DFT results

ordered Mg0.2Cd0.8S (I-4m2, tetragonal) was studied in PBEsol, where its Θ_D (elastic) equals 233.7 K.